First-principles data

| Compound | Symmetry | System | Functional | Calculated band gap [eV] |
|---|---|---|---|---|
| SnHgSeTe | Pmm2 | +4.5% axial strain in the [010] direction | DFT (PBEsol) | 0.00 |